When ZnAuAg in P6_3/mmc is calculated with r2SCAN meta-GGA, the DOS at E_F with SOC is 0.27 per eV per atom.